Relaxed structures from a DFT study of Sn on Se's site in Zn4SeS3 (P-43m)

They can include metastable forms and reference structures, such as a clean host or a free molecule. Learned potentials proposed many of the starting structures, and made any amorphous part.

A periodic cell (S36Se11SnZn48, charge +2, atomic moments summing to 1.2 μB), relaxed in r2SCAN:
96
Lattice="5.4591 10.9182 5.4591 5.4591 5.4591 -10.9182 -5.4591 10.9182 -5.4591" pbc="T T T"
S 0.022 13.606 -13.604
Zn 1.393 14.965 -12.262
Zn 4.06 23.202 -12.312
S 2.69 8.227 -10.905
Se 0.017 10.931 -10.903
S 2.748 13.649 -10.905
Se 0.005 16.37 -10.891
S 2.725 19.098 -10.927
Zn 4.061 9.556 -9.544
Zn 1.417 12.328 -9.506
Zn -1.402 14.964 -9.513
Zn 4.063 14.989 -9.502
Zn 1.409 17.778 -9.504
Zn 6.828 17.809 -9.546
Zn 4.046 20.429 -9.528
S 5.435 8.165 -8.209
S -2.674 10.942 -8.231
S 2.735 10.911 -8.192
S 5.462 13.647 -8.186
S 0.014 13.657 -8.18
S 2.729 16.38 -8.184
S 8.177 16.374 -8.197
S 5.447 19.113 -8.188
S 2.727 21.831 -8.195
S 2.689 5.478 -8.139
Zn 1.415 9.506 -6.867
Zn -1.333 12.299 -6.86
Zn 4.045 12.325 -6.869
Zn 1.407 14.988 -6.85
Zn 6.815 14.986 -6.858
Zn 4.041 17.78 -6.866
Zn 1.385 20.432 -6.875
Zn 6.821 20.474 -6.888
Zn 4.066 6.837 -6.807
Zn 6.866 9.531 -6.837
Zn 4.037 23.192 -6.83
S 2.739 8.189 -5.457
Se 0.033 10.909 -5.458
Se 5.451 10.923 -5.473
S -2.732 13.633 -5.494
S 2.724 13.644 -5.462
S 8.201 13.665 -5.46
Se -0.003 16.393 -5.459
Se 5.441 16.382 -5.46
S 2.716 19.111 -5.464
S 2.729 24.561 -5.462
Se 0.017 5.468 -5.442
S -2.682 8.146 -5.438
Zn -1.339 9.505 -4.069
Zn 4.062 9.519 -4.061
Zn 1.416 12.317 -4.051
Zn -1.368 14.995 -4.055
Zn 4.042 14.973 -4.073
Zn 1.418 17.765 -4.065
Zn 6.825 17.768 -4.066
Zn 4.093 20.408 -4.103
Zn 1.416 6.867 -4.045
Zn 6.834 12.294 -4.045
Zn -3.76 12.577 -3.781
Zn 9.355 14.815 -3.795
S 0.014 2.769 -2.768
S -2.721 5.47 -2.722
S 2.736 5.453 -2.729
S 0.018 8.189 -2.714
S 5.456 8.186 -2.737
S -2.723 10.87 -2.729
S 2.737 10.917 -2.733
S -0.006 13.637 -2.735
S 5.45 13.65 -2.742
S -2.727 16.367 -2.729
S 2.724 16.372 -2.726
S -0.007 19.138 -2.702
S 5.458 19.104 -2.73
Zn 1.675 20.279 -1.562
Zn 1.383 4.1 -1.406
Zn -1.386 6.872 -1.389
Zn 4.056 6.866 -1.412
Zn 1.419 9.528 -1.397
Zn -1.372 12.319 -1.374
Zn 4.049 12.319 -1.416
Zn 6.817 14.948 -1.369
Zn 1.389 14.969 -1.411
Zn 4.093 17.733 -1.421
Se 0.014 5.48 0.008
S 2.735 8.186 0.003
Se 0.005 10.906 0.003
Se 5.456 10.922 -0.015
S 2.727 13.652 -0.01
Se -0.004 16.365 -0.003
Zn 1.414 6.869 1.414
Zn 4.057 9.528 1.358
Zn 6.85 12.311 1.367
Zn 4.029 15.014 1.362
Zn 1.395 17.739 1.395
Zn 3.872 12.558 3.872
Sn 5.259 10.717 5.256

A periodic cell (S36Se11SnZn48, charge +4), relaxed in r2SCAN:
96
Lattice="5.4591 10.9182 5.4591 5.4591 5.4591 -10.9182 -5.4591 10.9182 -5.4591" pbc="T T T"
Zn 1.655 18.029 -14.716
S 2.695 10.976 -13.619
S 0.025 13.672 -13.649
Zn 1.403 15.005 -12.274
Zn 4.075 17.782 -12.29
Zn 4.06 23.171 -12.315
S 2.731 8.2 -10.897
Se 0.031 10.922 -10.903
S -2.689 13.675 -10.932
S 2.725 13.662 -10.918
Se 0.017 16.397 -10.904
S 2.729 19.108 -10.927
Zn 6.645 17.849 -9.551
Zn 4.064 9.574 -9.495
Zn 1.415 12.335 -9.506
Zn -1.353 14.989 -9.512
Zn 4.032 14.981 -9.517
Zn 1.42 17.783 -9.513
Zn 4.029 20.433 -9.531
Zn 6.825 23.237 -9.546
S 2.744 5.502 -8.191
S 0.006 8.205 -8.164
S 5.444 8.197 -8.194
S -2.693 10.938 -8.163
S 2.728 10.925 -8.192
S 5.456 13.643 -8.222
S 0.018 13.662 -8.186
S 2.733 16.386 -8.191
S 5.414 19.139 -8.153
S 2.749 21.872 -8.196
Zn 1.539 20.334 -6.974
Zn 1.433 9.527 -6.851
Zn 4.043 12.328 -6.881
Zn 1.416 14.992 -6.865
Zn 4.024 17.762 -6.852
Zn 6.845 20.449 -6.882
Zn 4.084 6.866 -6.811
Zn 6.876 9.545 -6.841
Zn -1.305 12.325 -6.843
Zn 6.71 14.875 -6.776
Zn 4.097 23.221 -6.837
Sn 9.866 17.424 -6.326
S 2.756 8.205 -5.46
Se 0.04 10.921 -5.456
Se 5.461 10.941 -5.488
S -2.726 13.633 -5.489
S 2.748 13.667 -5.477
S 8.219 13.666 -5.493
Se 0.003 16.378 -5.466
Se 5.465 16.412 -5.459
Se 0.055 5.478 -5.448
S -2.711 8.194 -5.427
S 2.741 19.12 -5.43
Zn -1.344 9.547 -4.066
Zn 4.094 9.533 -4.079
Zn 1.436 12.34 -4.092
Zn 6.849 12.298 -4.081
Zn -1.369 14.997 -4.059
Zn 4.055 14.985 -4.091
Zn 1.416 17.736 -4.089
Zn 4.115 20.439 -4.072
Zn 1.44 6.907 -4.043
Zn 6.817 17.799 -4.026
Zn 9.293 14.76 -3.815
S 2.732 10.916 -2.758
S -0.002 13.622 -2.751
S 5.497 13.686 -2.763
S 2.767 5.479 -2.749
S 0.009 8.203 -2.736
S 5.474 8.208 -2.738
S -2.719 10.903 -2.73
S 2.759 16.387 -2.729
S 0.008 19.084 -2.703
Zn 4.105 12.304 -1.59
Zn 1.681 20.184 -1.637
Zn 1.312 15.053 -1.533
Zn -1.397 6.918 -1.397
Zn 4.099 6.875 -1.41
Zn 1.414 9.524 -1.427
Zn 6.87 14.982 -1.391
Zn 4.094 17.77 -1.387
Zn 1.522 4.209 -1.321
Se -0.02 5.47 -0.02
S 2.72 8.176 -0.025
Se 0.003 10.885 -0.012
Se 5.5 10.902 -0.031
S 2.739 13.66 0.007
Se 0.005 16.349 0.004
Zn 4.068 12.309 1.346
Zn 1.401 6.848 1.389
Zn 4.089 9.361 1.352
Zn 7.021 12.314 1.363
Zn 4.008 15.191 1.392
S 2.732 5.456 2.709
S 2.779 10.94 2.744
S 5.442 13.611 2.753

A periodic cell (S36Se11SnZn48, charge -1, atomic moments summing to 0.6 μB), relaxed in r2SCAN:
96
Lattice="5.4591 10.9182 5.4591 5.4591 5.4591 -10.9182 -5.4591 10.9182 -5.4591" pbc="T T T"
Sn -0.002 16.37 -16.37
Zn 1.387 14.959 -12.325
Zn 4.06 23.293 -12.31
Se 0.026 10.923 -10.934
S 2.732 13.632 -10.92
Se 0 16.385 -10.923
S 2.739 19.127 -10.909
Zn 6.816 17.784 -9.557
Zn 4.068 9.472 -9.529
Zn 1.416 12.305 -9.512
Zn -1.399 14.973 -9.534
Zn 4.055 14.96 -9.533
Zn 1.406 17.778 -9.526
Zn 4.06 20.473 -9.515
Zn 6.846 23.291 -9.526
S -2.625 10.958 -8.295
S 8.086 16.334 -8.289
S 5.485 8.205 -8.159
S 2.732 10.892 -8.19
S 0.013 13.647 -8.203
S 5.441 13.624 -8.197
S 2.734 16.371 -8.204
S 5.452 19.124 -8.204
S 2.714 21.84 -8.176
S 5.429 24.551 -8.155
S 2.614 5.492 -8.079
Zn 4.057 6.872 -6.875
Zn 1.383 9.51 -6.862
Zn -1.406 12.335 -6.855
Zn 4.05 12.294 -6.867
Zn 1.398 14.974 -6.877
Zn 6.852 14.955 -6.864
Zn 4.069 17.77 -6.883
Zn 1.382 20.431 -6.863
Zn 6.865 20.448 -6.875
Zn 6.861 9.545 -6.85
Zn 4.055 23.228 -6.838
S 2.713 8.182 -5.45
Se 0 10.923 -5.458
S 2.724 13.64 -5.471
Se 0.022 16.381 -5.471
Se 5.458 16.377 -5.466
S 2.741 19.101 -5.487
S 8.167 19.122 -5.488
Se -0.026 5.466 -5.433
Se 5.439 10.914 -5.44
S 8.15 13.64 -5.434
S -2.701 13.665 -5.436
Zn -1.403 9.5 -4.071
Zn 4.035 9.508 -4.065
Zn 1.396 12.32 -4.052
Zn 6.84 12.317 -4.053
Zn -1.389 15.001 -4.062
Zn 4.054 14.974 -4.075
Zn 1.408 17.786 -4.069
Zn 6.874 17.789 -4.075
Zn 4.101 20.425 -4.113
Zn 1.402 6.843 -4.047
Zn -3.955 12.237 -3.96
Zn 9.421 15.058 -3.951
S 0.021 19.103 -2.756
S 2.73 5.437 -2.729
S -0.001 8.17 -2.726
S 5.448 8.181 -2.738
S 2.715 10.911 -2.724
S 5.43 13.64 -2.722
S 0.012 13.67 -2.72
S -2.714 16.394 -2.719
S 2.74 16.385 -2.743
S 5.455 19.106 -2.746
S -2.628 10.875 -2.63
Zn 1.504 20.524 -1.49
Zn 1.392 4.016 -1.392
Zn -1.397 6.83 -1.396
Zn 4.055 6.836 -1.409
Zn 1.388 9.497 -1.405
Zn -1.365 12.337 -1.368
Zn 4.034 12.31 -1.39
Zn 1.407 15.012 -1.396
Zn 4.075 17.776 -1.402
Zn 6.798 14.961 -1.35
Se 0.003 5.437 0.003
S 2.724 8.164 -0.016
Se -0.004 10.898 -0.007
Se 5.45 10.917 0.001
S 8.176 13.648 -0.001
S 2.712 13.659 -0.003
Se -0.001 16.407 -0.003
S 2.755 19.096 -0.023
Zn 1.397 6.837 1.397
Zn 4.054 9.496 1.397
Zn 6.842 12.332 1.414
Zn 4.044 14.983 1.408
S 5.433 13.662 2.712
S 2.714 16.398 2.711
Zn 3.971 12.223 3.966

A periodic cell (S36Se11SnZn48, charge +1, atomic moments summing to 1.8 μB), relaxed in r2SCAN:
96
Lattice="5.4591 10.9182 5.4591 5.4591 5.4591 -10.9182 -5.4591 10.9182 -5.4591" pbc="T T T"
S 0.011 13.627 -13.618
Zn 1.399 14.988 -12.287
Zn 4.065 23.207 -12.308
S 2.711 8.204 -10.903
Se 0.007 10.917 -10.912
S 2.728 13.643 -10.921
Se 0.003 16.38 -10.903
S 2.73 19.107 -10.915
Se 5.463 21.832 -10.911
Zn 4.063 9.545 -9.517
Zn 1.408 12.32 -9.512
Zn -1.404 14.975 -9.522
Zn 4.051 14.975 -9.526
Zn 1.408 17.781 -9.505
Zn 6.827 17.79 -9.547
Zn 4.048 20.437 -9.521
S 2.709 5.465 -8.161
S 5.451 8.213 -8.161
S -2.698 10.925 -8.205
S 2.727 10.919 -8.187
S -0.001 13.647 -8.197
S 5.453 13.647 -8.19
S 2.73 16.372 -8.194
S 8.164 16.37 -8.212
S 5.451 19.109 -8.192
S 2.723 21.834 -8.189
Zn 1.398 9.515 -6.866
Zn 4.048 12.324 -6.86
Zn 1.395 14.975 -6.874
Zn 6.827 14.98 -6.86
Zn 4.047 17.775 -6.871
Zn 1.388 20.429 -6.87
Zn 6.836 20.446 -6.873
Zn 4.069 6.854 -6.828
Zn 6.874 9.544 -6.828
Zn -1.364 12.318 -6.848
Zn 4.046 23.202 -6.838
Se 0.007 5.456 -5.452
S -2.701 8.171 -5.45
S 2.722 8.185 -5.463
Se 0.015 10.918 -5.459
Se 5.441 10.917 -5.46
S 8.161 13.622 -5.467
S -2.702 13.673 -5.466
S 2.719 13.652 -5.465
Se 0.001 16.378 -5.473
Se 5.447 16.379 -5.462
S 2.728 19.11 -5.467
S 2.732 24.559 -5.459
Sn -5.45 10.913 -5.449
Zn 1.409 6.86 -4.052
Zn -1.365 9.525 -4.062
Zn 4.042 9.514 -4.065
Zn 1.412 12.322 -4.053
Zn 4.048 14.968 -4.07
Zn 1.416 17.75 -4.087
Zn 6.834 17.762 -4.06
Zn 4.079 20.413 -4.086
Zn 6.826 12.29 -4.045
Zn -1.367 15.003 -4.046
Zn -3.91 12.47 -3.91
Zn 9.376 14.831 -3.919
S -0.011 19.078 -2.756
S 0.019 2.749 -2.748
S -2.727 5.457 -2.726
S 2.736 5.463 -2.732
S 0.001 8.182 -2.73
S 5.453 8.194 -2.74
S -2.706 10.908 -2.709
S 2.724 10.915 -2.728
S 0.006 13.649 -2.728
S 5.449 13.648 -2.728
S -2.724 16.377 -2.727
S 2.73 16.373 -2.733
S 5.457 19.1 -2.727
Zn 1.538 20.29 -1.544
Zn 1.407 4.09 -1.395
Zn -1.394 6.859 -1.396
Zn 4.062 6.868 -1.408
Zn 1.395 9.515 -1.408
Zn -1.376 12.333 -1.377
Zn 4.048 12.313 -1.404
Zn 1.397 14.979 -1.405
Zn 6.834 14.952 -1.38
Zn 4.08 17.742 -1.413
Se 0.008 5.467 0.007
S 2.73 8.189 -0.003
Se -0.004 10.909 -0.005
Se 5.459 10.92 -0.007
S 2.725 13.649 -0.004
Zn 1.411 6.868 1.411
Zn 4.059 9.521 1.371
Zn 6.863 12.304 1.381
Zn 4.045 14.988 1.377
Zn 1.403 17.759 1.401
Zn 3.921 12.454 3.917

A periodic cell (S36Se11SnZn48, charge +3, atomic moments summing to 0.6 μB), relaxed in r2SCAN:
96
Lattice="5.4591 10.9182 5.4591 5.4591 5.4591 -10.9182 -5.4591 10.9182 -5.4591" pbc="T T T"
S 2.719 10.957 -13.632
Zn 4.062 12.352 -12.305
Zn 1.377 14.974 -12.324
Zn 4.088 17.763 -12.282
Zn 4.044 23.149 -12.277
S -2.636 13.654 -10.973
Se 0.057 10.91 -10.949
Se 5.437 10.904 -10.927
S 2.717 13.658 -10.931
Se 0.03 16.381 -10.906
S 2.74 19.09 -10.915
Se 5.477 21.803 -10.877
Zn 4.067 9.52 -9.505
Zn 1.42 12.317 -9.517
Zn 6.849 12.272 -9.521
Zn -1.356 14.984 -9.518
Zn 4.026 14.968 -9.516
Zn 1.414 17.771 -9.501
Zn 6.681 17.813 -9.511
Zn 4.04 20.417 -9.508
Zn 6.83 23.26 -9.512
S 5.434 24.669 -8.291
S -0.014 8.23 -8.174
S 5.446 8.152 -8.188
S 2.734 10.9 -8.2
S -2.704 10.951 -8.188
S 0.017 13.641 -8.194
S 5.434 13.611 -8.22
S 2.733 16.371 -8.173
S 0.009 19.109 -8.176
S 2.742 21.838 -8.173
S 2.703 5.471 -8.134
S 8.269 16.332 -8.066
S 5.44 19.114 -8.125
Zn 4.038 12.295 -6.867
Zn 1.414 14.959 -6.858
Zn 1.492 20.348 -6.915
Zn 6.939 20.388 -6.854
Zn 4.141 23.245 -6.923
Zn 4.059 6.831 -6.8
Zn 1.433 9.516 -6.844
Zn 6.868 9.511 -6.836
Zn -1.323 12.308 -6.849
Zn 4.037 17.743 -6.828
Zn 6.707 14.812 -6.747
Sn 9.876 17.08 -6.036
Se 0.046 5.514 -5.515
Se 0.033 10.911 -5.453
Se 5.452 10.903 -5.475
S -2.708 13.638 -5.485
S 2.738 13.634 -5.459
S 8.172 13.583 -5.462
Se 0.004 16.364 -5.467
S -2.727 8.211 -5.438
S 2.748 8.192 -5.449
Se 5.468 16.379 -5.43
S 8.247 18.991 -5.405
S 2.733 19.1 -5.415
Zn 1.426 6.868 -4.057
Zn -1.346 9.529 -4.062
Zn 4.079 9.51 -4.065
Zn 1.425 12.311 -4.063
Zn 4.05 14.957 -4.069
Zn 9.384 15.037 -4.107
Zn 1.407 17.723 -4.066
Zn 4.109 20.46 -4.09
Zn 6.834 12.265 -4.047
Zn -1.36 14.98 -4.047
Zn 6.818 17.776 -3.973
Zn -3.802 12.55 -3.83
S 0.085 2.816 -2.845
S 2.753 5.456 -2.743
S 0.007 8.176 -2.735
S -2.71 10.9 -2.733
S 2.726 10.888 -2.735
S 0.013 13.616 -2.723
S 5.465 13.637 -2.731
S -2.729 16.347 -2.735
S 2.748 16.364 -2.712
S 0.005 19.062 -2.668
Zn 1.645 20.238 -1.62
Zn 4.073 12.276 -1.504
Zn 1.348 15.016 -1.453
Zn 1.464 4.136 -1.353
Zn 4.075 6.847 -1.408
Zn 1.408 9.488 -1.418
Zn 6.866 14.933 -1.386
Zn 4.068 17.797 -1.414
S 2.72 8.153 -0.002
Se 0.016 10.867 0.009
Se 5.469 10.893 0.028
S 2.764 13.621 0.063
Zn 7.015 12.376 1.343
Zn 4.071 9.348 1.407
Zn 4.109 15.198 1.397
Zn 4.096 12.311 1.568

A periodic cell (S18Se5SnZn24, charge +4), relaxed in HSE06:
48
Lattice="-5.4591 -5.4591 5.4591 -5.4591 5.4591 5.4591 -5.4591 0 -10.9182" pbc="T T T"
S -8.178 0.011 -8.14
Zn -9.274 3.821 -6.991
Zn -9.444 -1.331 -6.727
Zn -6.844 1.35 -6.74
S -8.194 -2.795 -5.449
Se -5.463 -0.066 -5.396
Se -10.922 -0.037 -5.391
S -8.189 2.693 -5.371
Zn -12.301 -1.404 -3.995
Zn -6.88 -1.429 -4.016
Zn -9.517 1.345 -4.002
Zn -4.269 1.43 -4.004
Zn -9.31 -3.883 -3.803
Zn -12.49 3.838 -3.753
S -10.96 -2.799 -2.686
S -8.185 -0.045 -2.688
S -10.877 2.701 -2.671
S -13.617 -0.006 -2.642
S -2.69 -0.001 -2.619
S -5.526 2.724 -2.624
Zn -9.609 -1.347 -1.453
Zn -4.177 -1.508 -1.278
Zn -6.909 1.347 -1.333
Zn -12.229 1.353 -1.307
Zn -9.514 4.029 -1.316
S -8.187 -2.776 0.085
Se -10.884 -0.053 0.084
Se -5.458 -0.007 0.061
S -8.204 2.689 0.057
Zn -6.85 -4.116 1.417
Zn -12.313 -1.416 1.438
Zn -6.852 3.899 1.432
Zn -6.927 -1.245 1.459
Zn -9.519 1.381 1.452
Zn -4.109 1.37 1.483
S -5.486 -2.824 2.84
S -13.675 -0.063 2.766
S -8.214 0.023 2.843
S -10.923 2.707 2.754
S -5.47 2.713 2.836
Zn -9.416 -1.549 4.002
Zn -12.286 1.329 3.975
Zn -6.835 1.356 4.159
Sn -6.509 -4.473 4.649
Se -10.867 -0.062 5.496
S -8.148 2.753 5.503
S -8.177 -2.782 5.552
Zn -9.383 1.357 6.892

A periodic cell (S18Se5SnZn24, charge +3, net moment 1 μB), relaxed in HSE06 with forces of up to 0.23 eV/Å left:
48
Lattice="-5.4591 -5.4591 5.4591 -5.4591 5.4591 5.4591 -5.4591 0 -10.9182" pbc="T T T"
S -8.227 -0.006 -8.067
Zn -9.292 3.844 -7.004
Zn -9.504 -1.388 -6.719
Zn -6.873 1.339 -6.729
S -8.179 -2.788 -5.442
Se -5.451 -0.053 -5.38
Se -10.937 -0.037 -5.372
S -8.206 2.717 -5.369
Zn -12.295 -1.438 -3.997
Zn -6.883 -1.415 -4.009
Zn -9.571 1.392 -3.988
Zn -4.227 1.421 -3.979
Zn -9.292 -3.88 -3.802
S -10.971 2.805 -2.764
S -10.941 -2.813 -2.656
S -13.619 -0.01 -2.674
S -8.212 -0.028 -2.697
S -2.672 -0.049 -2.557
S -5.502 2.744 -2.632
Zn -9.572 -1.376 -1.404
Zn -12.246 1.405 -1.384
Zn -6.922 1.382 -1.365
Zn -9.565 4.01 -1.351
Zn -4.205 -1.553 -1.262
Se -10.911 -0.023 0.04
Se -5.439 0.061 -0.002
S -8.235 2.692 0.046
S -8.146 -2.801 0.114
Zn -12.303 -1.395 1.426
Zn -1.518 -1.33 1.423
Zn -6.81 -1.236 1.442
Zn -6.881 3.897 1.434
Zn -9.531 1.359 1.454
Zn -4.09 1.363 1.515
Zn -6.806 -4.12 1.595
S -5.403 -2.692 2.701
S -13.676 -0.07 2.772
S -8.202 -0.017 2.807
S -10.956 2.678 2.756
S -5.484 2.711 2.834
Zn -12.294 1.302 4.033
Zn -9.364 -1.581 4.051
Zn -6.853 1.326 4.139
Sn -6.533 -4.764 4.876
Se -10.874 -0.087 5.519
S -8.161 2.709 5.464
S -8.116 -2.874 5.569
Zn -9.39 1.409 6.896

A periodic cell (S18Se5SnZn24, charge +2, net moment 2 μB), relaxed in HSE06:
48
Lattice="-5.4591 -5.4591 5.4591 -5.4591 5.4591 5.4591 -5.4591 0 -10.9182" pbc="T T T"
Zn -7.048 -1.594 -9.24
Zn -6.816 1.345 -6.827
S -8.194 -2.737 -5.499
Se -10.913 0.035 -5.462
Se -5.429 -0.018 -5.444
S -8.129 2.691 -5.432
Zn -6.837 -1.381 -4.051
Zn -9.501 1.374 -4.05
Zn -9.215 -3.779 -3.772
S -10.949 -2.747 -2.75
S -13.599 0.038 -2.775
S -5.467 -2.734 -2.735
S -8.188 -0.018 -2.731
S -2.724 -0.009 -2.716
S -10.881 2.7 -2.69
S -5.454 2.721 -2.719
Zn -14.671 -1.589 -1.59
Zn -6.84 -4.049 -1.382
Zn -9.514 -1.386 -1.384
Zn -4.11 -1.384 -1.4
Zn -12.276 1.356 -1.367
Zn -6.868 1.402 -1.409
Zn -9.504 4.049 -1.356
S -8.197 -2.738 -0.012
Se -10.897 -0.007 0.016
Se -5.469 0.023 -0.006
S -8.175 2.724 0.007
Zn -9.533 -4.038 1.391
Zn -12.262 -1.407 1.399
Zn -6.895 -1.354 1.351
Zn -9.511 1.414 1.405
Zn -4.091 1.398 1.385
Zn -6.866 4.072 1.368
S -5.444 -2.676 2.678
S -13.643 -0.036 2.723
S -8.191 0.01 2.728
S -2.768 0.032 2.767
S -5.473 2.771 2.762
Zn -7.069 -3.769 3.855
Zn -9.558 -1.354 4.032
Zn -4.109 -1.374 4.081
Zn -6.871 1.381 4.056
Sn -5.701 5.229 5.206
S -8.18 2.758 5.445
S -8.24 -2.677 5.482
Se -10.926 0.008 5.461
Zn -6.828 -1.374 6.803
Zn -9.543 1.396 6.833

A periodic cell (S18Se5SnZn24, charge +1, net moment 3 μB), relaxed in HSE06:
48
Lattice="-5.4591 -5.4591 5.4591 -5.4591 5.4591 5.4591 -5.4591 0 -10.9182" pbc="T T T"
Zn -6.828 1.379 -6.855
S -8.16 -2.698 -5.476
Se -5.447 -0.004 -5.47
S -8.162 2.706 -5.448
Zn -9.512 1.384 -4.061
Zn -6.828 -1.373 -4.048
Zn -9.349 -3.894 -3.899
S -2.757 -0.009 -2.759
S -10.922 -2.698 -2.708
S -8.183 0.001 -2.736
S -10.901 2.708 -2.71
S -5.462 2.729 -2.732
Zn -6.836 -4.041 -1.379
Zn -9.501 -1.367 -1.378
Zn -4.08 -1.393 -1.403
Zn -12.301 1.377 -1.373
Zn -6.863 1.409 -1.408
Zn -9.507 4.059 -1.385
S -8.188 -2.726 -0.003
Se -10.91 0.003 0.016
Se -5.468 0.003 -0.02
S -8.189 2.724 -0.002
Zn -9.541 -4.04 1.374
Zn -12.296 -1.394 1.399
Zn -6.876 -1.367 1.374
Zn -9.514 1.408 1.405
Zn -4.075 1.376 1.366
Zn -6.869 4.059 1.382
S -5.454 -2.698 2.705
S -8.192 0.002 2.732
S -2.749 0.017 2.746
S -10.914 2.73 2.728
S -5.474 2.706 2.703
S -13.619 -0.009 2.752
Zn -7.028 -3.895 3.895
Zn -3.9 3.893 3.897
Zn -9.55 -1.373 4.044
Zn -4.081 -1.387 4.078
Zn -6.864 1.385 4.056
S -8.214 2.706 5.444
Sn -5.46 -5.456 5.459
S -8.216 -2.696 5.469
Se -10.929 -0.004 5.467
Se -5.457 0.014 5.455
Zn -6.833 -1.386 6.834
Zn -9.548 1.38 6.852
Zn -7.019 3.892 7.018
S -8.168 0.016 8.168

A periodic cell (S18Se5SnZn24, net moment 2 μB), relaxed in HSE06:
48
Lattice="-5.4591 -5.4591 5.4591 -5.4591 5.4591 5.4591 -5.4591 0 -10.9182" pbc="T T T"
Zn -6.811 1.356 -6.907
S -8.111 -2.675 -5.493
Se -5.425 -0.007 -5.49
S -8.091 2.666 -5.461
Zn -12.27 -1.419 -4.093
Zn -6.825 -1.353 -4.061
Zn -9.514 1.417 -4.079
Zn -9.296 -4.016 -4.031
S -10.869 -2.758 -2.772
S -13.553 0.02 -2.784
S -2.808 -0.023 -2.777
S -10.922 2.771 -2.785
S -8.191 0.011 -2.741
S -5.449 2.726 -2.721
Zn -6.838 -4.037 -1.367
Zn -14.757 -1.412 -1.424
Zn -9.52 -1.392 -1.415
Zn -4.092 -1.406 -1.397
Zn -12.268 1.422 -1.426
Zn -6.859 1.396 -1.399
Zn -9.507 4.043 -1.419
S -8.189 -2.708 -0.003
Se -10.911 0.006 -0.013
Se -5.466 0.004 0.009
S -8.187 2.722 -0.002
Zn -9.54 -4.037 1.362
Zn -12.284 -1.408 1.391
Zn -6.857 -1.394 1.413
Zn -1.616 -1.415 1.425
Zn -9.517 1.397 1.395
Zn -4.109 1.424 1.42
Zn -6.868 4.044 1.417
S -8.185 0.012 2.736
S -10.928 2.727 2.716
S -5.508 -2.76 2.769
S -13.569 -0.024 2.771
S -2.822 0.018 2.778
S -5.451 2.771 2.78
Zn -7.085 -4.02 4.036
Zn -4.107 -1.42 4.086
Zn -9.554 -1.349 4.054
Zn -6.861 1.419 4.074
S -8.27 -2.669 5.487
Se -10.951 -0.004 5.486
Se -5.457 0.015 5.455
S -8.282 2.67 5.456
Sn -5.456 5.441 5.451
Zn -9.564 1.36 6.903

A periodic cell (S18Se5SnZn24, charge -1, net moment 1 μB), relaxed in HSE06:
48
Lattice="-5.4591 -5.4591 5.4591 -5.4591 5.4591 5.4591 -5.4591 0 -10.9182" pbc="T T T"
Zn -6.949 -1.316 -9.409
Zn -6.859 1.406 -6.887
Zn -9.564 -1.439 -6.808
Se -5.466 0.002 -5.498
S -8.157 2.731 -5.473
S -8.165 -2.723 -5.431
Zn -12.263 -1.44 -4.109
Zn -6.851 -1.372 -4.071
Zn -9.527 1.443 -4.08
Zn -9.405 -4.138 -3.947
S -2.834 -0.028 -2.854
S -13.527 0.029 -2.825
S -10.882 -2.712 -2.708
S -5.459 -2.712 -2.73
S -8.186 0.031 -2.745
S -10.922 2.723 -2.704
Zn -14.871 -1.313 -1.498
Zn -9.525 -1.352 -1.405
Zn -4.04 -1.4 -1.399
Zn -12.31 1.404 -1.377
Zn -6.849 1.409 -1.413
Zn -9.513 4.046 -1.402
Zn -6.803 -4.022 -1.331
S -8.186 -2.681 -0.004
Se -10.911 0.012 0.029
Se -5.451 0.009 -0.029
S -8.184 2.714 0
Zn -9.56 -4.025 1.332
Zn -12.324 -1.399 1.4
Zn -6.846 -1.353 1.4
Zn -9.514 1.409 1.417
Zn -4.057 1.411 1.373
Zn -6.851 4.044 1.404
S -10.908 -2.716 2.725
S -5.487 -2.707 2.708
S -8.178 0.027 2.748
S -5.439 2.727 2.706
S -2.846 0.029 2.82
S -13.529 -0.026 2.855
Zn -6.958 -4.135 3.943
Zn -9.52 -1.373 4.069
Zn -6.842 1.45 4.076
S -8.199 -2.716 5.426
Sn -5.465 -5.447 5.453
Se -10.9 0.001 5.499
Se -5.46 0.022 5.455
S -8.208 2.734 5.476
Zn -9.512 1.412 6.886

A periodic cell (S18Se5SnZn24, charge -2), relaxed in HSE06 with forces of up to 0.16 eV/Å left:
48
Lattice="-5.4591 -5.4591 5.4591 -5.4591 5.4591 5.4591 -5.4591 0 -10.9182" pbc="T T T"
Zn -6.84 1.371 -6.923
Zn -9.531 -1.409 -6.842
Se -5.426 0.008 -5.505
S -8.112 2.653 -5.459
S -8.131 -2.661 -5.44
Zn -6.82 -1.353 -4.074
Zn -9.522 1.423 -4.074
Zn -9.515 -4.034 -4.043
Zn -12.326 4.011 -4.047
S -13.595 -0.015 -2.759
S -2.785 0.005 -2.797
S -5.467 -2.72 -2.722
S -10.908 -2.649 -2.671
S -8.176 0.015 -2.732
S -10.905 2.643 -2.656
Zn -6.849 -4.043 -1.363
Zn -4.015 -1.408 -1.411
Zn -9.532 -1.336 -1.378
Zn -12.358 1.374 -1.362
Zn -6.845 1.415 -1.416
Zn -9.507 4.04 -1.434
Se -5.438 0.007 -0.06
S -8.189 -2.68 -0.002
S -8.187 2.708 -0.003
Se -10.938 0.007 0.056
Zn -9.528 -4.043 1.359
Zn -12.362 -1.407 1.407
Zn -6.844 -1.337 1.373
Zn -9.53 1.415 1.411
Zn -4.02 1.375 1.358
Zn -6.869 4.041 1.428
S -10.909 -2.719 2.717
S -5.468 -2.65 2.666
S -8.201 0.014 2.726
S -5.472 2.645 2.653
S -13.59 0.006 2.793
S -2.784 -0.014 2.754
Zn -6.862 -4.036 4.039
Zn -4.053 4.01 4.045
Zn -9.556 -1.353 4.071
Zn -6.854 1.422 4.069
S -8.243 -2.662 5.435
Se -10.949 0.01 5.501
Se -5.458 0.004 5.457
S -8.264 2.653 5.452
Sn -5.459 5.444 5.456
Zn -6.846 -1.407 6.838
Zn -9.535 1.372 6.919
